First-principles data

ZrRu3Si2 (P6/mmm) | PET-OMat-S (machine-learned potential) | mean atomic volume: 15.5 Å3/atom
Mo3S5Se (R3, no. 146) | DFT-LDA | mean atomic volume: 17.8 Å3/atom
In3Ru6TaZr2 (Cmmm, no. 65) | N12 | mean atomic volume: 16.4 Å3/atom
Nb3V4 (I4/mmm, no. 139) | r2SCAN meta-GGA | mean atomic volume: 15.4 Å3/atom